We ran B3LYP-D4/C-PCM with no outer waters on the neutral complex [MoO$_2$(C$_7$H$_5$O$_3$)(OH)(H$_2$O)] in water (distorted octahedral, singlet, ligand bound by 1 carboxyl O and 1 phenolic O, protonated at carboxyl O; ligand, in any protonation state: salicylate) and found that its bond length from Mo to the ligand's phenolic O is 1.955 Å, its length of the bond between Mo and the carboxyl O of the ligand is 2.273 Å, its Mo–O(oxo) bond distance is 1.708 Å, its d(Mo–OH) is 1.916 Å and its d(Mo–OH2) is 2.410 Å.

When the neutral complex [MoO$_2$(C$_6$H$_5$O$_2$)$_2$] in water (distorted octahedral, singlet, ligand bound by 2 phenolic O and 2 phenolic OH, protonated at coordinated phenolic O ×2; ligand, in any protonation state: catecholate) is calculated with B3LYP-D4/C-PCM with no outer waters, the bond length from Mo to the ligand's phenolic O is 1.944 Å, the bond length from Mo to the ligand's phenolic OH is 2.391 Å and the Mo–O(oxo) bond distance is 1.703 Å.